First-principles data

r2SCAN predicts that Al3 Co1 Zr1 [Pnma, #62] has an abs(CQ) for Co of 25.4 MHz and a highest NQR transition frequency for Co of 5.43 MHz.